## amorphous-phase In2O3, O atom (neighbours In at 2.16 Å (which has 5 O), In at 2.19 Å (5 O), In at 2.24 Å (5 O); 2.52 Å from the defect) at an O vacancy with one H 3.3 Å away (charge -1; as H on metal; the missing O was bonded to 3 In; the metals nearest to the vacant site are In at 1.4 Å, In at 1.9 Å, In at 2.3 Å, In at 3.1 Å and In at 3.8 Å)
r2SCAN ΔSCF results
remark: not checked against measurements; a learned potential made the glass; metals trap two of the electrons, and in HSE06 such forms are almost never as stable as charge +1; without the cell's charged background, about 0.2 eV higher per unit of positive charge
core-electron binding energy shift ΔCEBE of O 1s from the O mean in the defect-free film: -1.20 eV

## a-InGaZnO (In:Ga:Zn = 4:1:1), O atom (of a hydroxyl; neighbours In at 2.21 Å (which has 6 O), In at 2.25 Å (6 O), In at 2.30 Å (6 O); H at 1.018 Å; 1.02 Å from the defect) at interstitial H (charge +1; as a hydroxyl; nearest metals In at 2.5 Å, In at 2.6 Å, In at 2.6 Å, In at 2.7 Å and Ga at 2.8 Å)
LAK ΔSCF on r2SCAN geometries results
remark: a learned potential made the glass; without the cell's charged background, about 0.2 eV higher per unit of positive charge
core-electron binding energy shift ΔCEBE of O 1s from the O mean in the defect-free film: 1.68 eV

## O-enriched TiN(001)/monoclinic ZrO2(010)/TiN(001) heterostructure (O excess of 5.5 nm⁻²), O atom (bonded to 2 Zr at 1.91 to 2.05 Å with an angle of 139°; 1.6 Å from the defect's centre; 2.6 Å into the monoclinic ZrO2(010) from the electrode's outer plane) at an O vacancy (4.2 Å into the monoclinic ZrO2(010) from the electrode's outer plane) in a stack
PBEsol ΔSCF on r2SCAN geometries results
remark: atoms' shifts narrowly missed their lab check; one small model of the interface
O 1s chemical shift relative to the same atom in the absence of the defect: 0.48 eV
contribution of initial-state effects to the oxygen 1s XPS shift compared with the same atom without the defect: 0.22 eV
final-state (screening) contribution to the O 1s binding energy shift relative to the same atom in the defect-free structure: 0.26 eV

## clean In0.5Ga0.5As(110) surface, O atom (bonded to O, and to Ga and In of the surface) of intact adsorbed O2, adsorbate coverage of 0.69 per nm²
PBEsol ΔSCF on r2SCAN+rVV10 geometries results
remark: not checked against measurements; the alloy is an ordered stand-in; a bond of the surface opens; less sure, as electrons probably drifted into a level that the hole pulls down
O 1s chemical shift referenced to the oxygen atom bonded to 2 H in the free H2O molecule: -3.60 eV

## a-InGaZnO (In:Ga:Zn = 3:2:1), O atom (neighbours Ga at 1.89 Å (which has 4 O), In at 2.22 Å (6 O), Zn at 2.25 Å (5 O), In at 2.46 Å (6 O), In at 2.54 Å (4 O); 3.01 Å from the defect) at an O vacancy (charge 0; the missing O was bonded to 1 In, 1 Ga and 1 Zn; nearest metals In at 1.8 Å, Ga at 2.5 Å, Zn at 2.6 Å, Zn at 2.7 Å and In at 3.3 Å)
r2SCAN ΔSCF results
remark: not checked against measurements; a learned potential made the glass; it may ionize in a larger cell
core-electron binding energy shift ΔCEBE of O 1s from the O mean in the defect-free film: -0.36 eV

## a-GaZnO (Ga:Zn = 1:5), O atom (neighbours Zn at 1.82 Å (which has 3 O), Zn at 1.98 Å (4 O), Zn at 2.03 Å (4 O), Zn at 2.03 Å (4 O); 3.03 Å from the defect) at an O vacancy (charge +2; the missing O was bonded to 5 Zn; nearest metals Zn at 2.3 Å, Zn at 2.3 Å, Zn at 2.4 Å, Zn at 2.6 Å and Zn at 2.7 Å)
LAK ΔSCF on r2SCAN geometries results
remark: not checked against measurements; a learned potential made the glass; includes a lasting rearrangement of the glass; without the cell's charged background, about 0.2 eV higher per unit of positive charge
core-electron binding energy shift ΔCEBE of O 1s from the O mean in the defect-free film: 0.75 eV

## wurtzite AlN [P63mc], O on N's site next to Zn on Al's site, charge 0, atom: O with 3 Al at 1.87 to 1.88 Å and 1 Zn at 2.25 Å, part of the defect
HSE06 ΔSCF on r2SCAN geometries results
remark: such values missed their lab check
O 1s binding energy minus that of oxygen substituting for nitrogen in charge state +1: -1.15 eV

## a-GaZnO (Ga:Zn = 5:1), O atom (neighbours Ga at 1.87 Å (which has 4 O), Ga at 1.88 Å (4 O), Zn at 1.93 Å (4 O); 2.53 Å from the defect) at an O vacancy (charge 0; the missing O was bonded to 2 Ga and 1 Zn; nearest metals Ga at 1.6 Å, Ga at 1.6 Å, Zn at 2.3 Å, Ga at 2.9 Å and Ga at 3.2 Å)
LAK ΔSCF on r2SCAN geometries results
remark: not checked against measurements; a learned potential made the glass
core-electron binding energy shift ΔCEBE of O 1s from the O mean in the defect-free film: 0.31 eV

## pristine Si0.5Ge0.5(100) with buckled dimers in a p(2×2) arrangement, O atom (bonded to 2 H, and to Si of the surface) of intact adsorbed H2O, adsorbate coverage of 0.82 per nm²
PBEsol ΔSCF on r2SCAN+rVV10 geometries results
remark: not checked against measurements; one random arrangement of the alloy
O 1s chemical shift referenced to the oxygen atom bonded to 2 H in the free H2O molecule: -0.24 eV

## a-InGaO (In:Ga = 1:2), O atom (neighbours Ga at 1.81 Å (which has 4 O), Ga at 1.88 Å (5 O), In at 2.14 Å (6 O)), pristine structure from quench run 6
r2SCAN ΔSCF results
remark: not checked against measurements; a learned potential made the glass
core-electron binding energy shift ΔCEBE of O 1s from the O mean in the defect-free film: -0.37 eV

## Si(001) with an overlayer of Al2O3, O atom (bonded to 3 Al at 1.85 to 1.96 Å; 2.8 Å from the defect's centre; 6.0 Å into the amorphous Al2O3 from the interface) at an O vacancy (charge 0; 3.8 Å into the amorphous Al2O3 from the interface) in a stack
r2SCAN ΔSCF on HSE06 geometries results
remark: atoms' shifts narrowly missed their lab check; one small model of the interface; includes a wider rearrangement of the stack
O 1s chemical shift relative to the same atom in the absence of the defect: 0.47 eV

## amorphous InGaZnO4 capped with amorphous SiO2, O atom (bonded to 1 H at 0.96 Å, 2 Zn at 2.07 to 2.16 Å and 1 In at 2.32 Å; bonded to the added H; 2.7 Å into the amorphous InGaZnO4 from the interface) at an O vacancy with added H (charge +3; 3.0 Å into the amorphous InGaZnO4 from the interface) in a stack
PBEsol ΔSCF on HSE06 geometries results
remark: atoms' shifts narrowly missed their lab check; one small model of the interface; includes a wider rearrangement of the stack; an unsure alignment; atoms move off their sites; the passivant doesn't stay bonded at the defect
ΔBE(O 1s) vs. the interior mean of defect-free amorphous InGaZnO4: 1.77 eV
initial-state contribution to the O 1s core-level shift relative to the mean line position inside defect-free amorphous InGaZnO4: 1.10 eV
final-state contribution to the O 1s core-level shift relative to the mean line inside defect-free amorphous InGaZnO4: 0.67 eV